First-principles data

formula & case & theory & remark & net GPC (Ru, 100 °C) [atoms/nm²] & net GPC (Ru, 200 °C) [atoms/nm²] & net GPC (Ru, 300 °C) [atoms/nm²] & net GPC (Ru, 400 °C) [atoms/nm²] \\
\hline
thermal ALD of Ru on Ru(0001) from (1-isopropyl-4-methylbenzene)(cyclohexa-1,3-diene)ruthenium and H2 & doses: 10 Pa for 2 s then 100 Pa for 10 s, with 5 s purges, chd: 1,3-cyclohexadiene, cymene: p-cymene & a mean-field microkinetic model on RPBE//rev-vdW-DF2 (worse than guessing on published processes) & this model missed its lab check; the model has no sink for the precursor's carbon, so any that stays limits growth; no growth of Ru; that may be false, as this functional puts deposition too far uphill & 0.00 & 0.00 & 0.00 & 0.00 \\